Compound  Space group  System  Theory  Remark  Result  experiment
CoPt  No. 51  -  LDA  not the ground state  density of states within about 0.4 eV of the Fermi level 1.612 states/eV per atom; largest spin moment on one atom 1.771 μB  CoPt (CuAuI type, P4/mmm): ordered moment = 1.6 μB (for Co, ordered)
Ni3Sb  No. 194  -  HSE06  -  density of states within about 0.4 eV of the Fermi level 0.446 states/eV per atom; highest zone-centre vibration of the computed cell 257.7 cm⁻¹  -
Zr2VMo3N6  No. 149  -  optB86b-vdW  -  density of states within about 0.4 eV of the Fermi level 0.362 states/eV per atom  -
LaZnHfAs3  No. 11  -  TM  -  density of states within about 0.4 eV of the Fermi level 0.141 states/eV per atom  -
Ir2SnGeTe8  No. 2  -  PBEsol  -  density of states within about 0.4 eV of the Fermi level 0.434 states/eV per atom; shear modulus (Hill average) 23.60 GPa; Young's modulus (Hill average) 61.82 GPa; highest zone-centre vibration of the computed cell 175.2 cm⁻¹; energy of mixing from IrSnTe4 and IrGeTe4 in the C2/m structure 5.751 meV/atom; Poisson's ratio (Hill average) 0.310  -
Ta3Ga2B2  No. 71  -  PBEsol  -  density of states within about 0.4 eV of the Fermi level 0.348 states/eV per atom; shear modulus (Hill average) 123.6 GPa; Young's modulus (Hill average) 313.8 GPa; highest zone-centre vibration of the computed cell 851.4 cm⁻¹; Poisson's ratio (Hill average) 0.269; longitudinal speed of sound in a polycrystal 5.512 km/s  -
Ta2VCN2  No. 40  -  r²SCAN-L  -  density of states within about 0.4 eV of the Fermi level 0.304 states/eV per atom  -
Hf2Zr3TiN6  No. 189  -  PBEsol  -  density of states within about 0.4 eV of the Fermi level 0.298 states/eV per atom; shear modulus (Hill average) 160.3 GPa; Young's modulus (Hill average) 401.3 GPa; elastic constant C11 515.7 GPa; elastic constant C12 151.8 GPa; elastic constant C13 132.8 GPa  -
Ta2VFeCo2  No. 12  -  PBEsol  -  density of states within about 0.4 eV of the Fermi level 1.139 states/eV per atom; shear modulus (Hill average) 124.5 GPa; Young's modulus (Hill average) 322.5 GPa; highest zone-centre vibration of the computed cell 343.8 cm⁻¹; energy of mixing from Ta2VFe3 and Ta2VCo3 in the R-3m structure -2.189 meV/atom; Poisson's ratio (Hill average) 0.295  -
Sr2Mg2Au2SiGe3  No. 5  -  PBEsol  -  density of states within about 0.4 eV of the Fermi level 0.237 states/eV per atom; shear modulus (Hill average) 40.54 GPa; Young's modulus (Hill average) 101.4 GPa; highest zone-centre vibration of the computed cell 350.3 cm⁻¹; energy of mixing from SrMgAuSi2 and SrMgAuGe2 in the I-4m2 structure -1.142 meV/atom; Poisson's ratio (Hill average) 0.251  -
Ta2NbAl9  No. 69  -  MS2  -  density of states within about 0.4 eV of the Fermi level 0.176 states/eV per atom  -
SrCu3S4  No. 65  -  r²SCAN+D3(BJ)-ATM  -  density of states within about 0.4 eV of the Fermi level 0.307 states/eV per atom  -
L12 TaCo3  Pm-3m  -  PBEsol  -  density of states within about 0.4 eV of the Fermi level 1.075 states/eV per atom  -
Pt3STeSe4  No. 1  -  r²SCAN+D3(BJ)  -  density of states within about 0.4 eV of the Fermi level 0.212 states/eV per atom; highest zone-centre vibration of the computed cell 294.6 cm⁻¹; energy of mixing from Pt3SSe5 and Pt3STe5 in the R3 structure 8.708 meV/atom  -
Na2LiO9  Imm2  -  r2SCAN  -  density of states within about 0.4 eV of the Fermi level 0.261 states/eV per atom; highest zone-centre vibration of the computed cell 1098 cm⁻¹; energy of mixing from LiO3 and NaO3 in the Imm2 structure -3.533 meV/atom  -
HfVZnGa  No. 22  -  WC  -  density of states within about 0.4 eV of the Fermi level 0.722 states/eV per atom  -
SnGeSi4  P3m1  -  rMS-RPBEl  -  density of states within about 0.4 eV of the Fermi level 0.072 states/eV per atom  -
Pd4Cu2InSn  No. 65  -  LAK  -  density of states within about 0.4 eV of the Fermi level 0.307 states/eV per atom  -
Te  Fmmm  -  LDA  -  density of states within about 0.4 eV of the Fermi level 0.694 states/eV per atom  -
ZrMoSe4  No. 59  -  rVV10  -  density of states within about 0.4 eV of the Fermi level 0.638 states/eV per atom; shear modulus (Hill average) 17.60 GPa; Young's modulus (Hill average) 46.61 GPa; Poisson's ratio (Hill average) 0.324  -
A15 Nb3Pt  -  -  PBEsol  -  density of states within about 0.4 eV of the Fermi level 1.085 states/eV per atom; shear modulus (Hill average) 89.37 GPa; Young's modulus (Hill average) 236.7 GPa; elastic constant C11 410.8 GPa; elastic constant C12 131.8 GPa; elastic constant C44 65.82 GPa  -
Al2Co  P4/mmm  -  LDA  -  density of states within about 0.4 eV of the Fermi level 0.449 states/eV per atom  -
Fe4AlGaB4  No. 12  -  HSE06  -  density of states within about 0.4 eV of the Fermi level 0.191 states/eV per atom; spin polarisation near the Fermi level -34.77 %; highest zone-centre vibration of the computed cell 892.2 cm⁻¹; largest spin moment on one atom 1.862 μB; energy of mixing from Fe2AlB2 and Fe2GaB2 in the Cmmm structure -0.565 meV/atom  -
Nb8Ni3Ru  No. 12  -3% biaxial strain in the (001) plane, other dimensions held  HSE06  -  density of states within about 0.4 eV of the Fermi level 0.700 states/eV per atom; energy relative to the unstrained cell 40.86 meV/atom; mean in-plane stress, positive in tension -14.90 GPa  -